Computed values

With rev-vdW-DF2, we obtain for *RuO3(OH) + *H → *RuO3 + *H2O on Ru(10-15) (remark: the saddle is only one stage's, and another may be higher; DFT didn't follow the whole path) a transition-state Ru–O bond length for the bond being broken of 2.03 angstrom, an O-H bond length in the transition state (forming bond) of 1.48 angstrom, a magnitude of the TS imaginary frequency with the slab atoms held fixed of 1082 cm⁻¹, a net adsorbate charge at the transition state from Bader analysis of -1.71 e and a zero-point energy contribution to the forward activation barrier of -0.09 eV.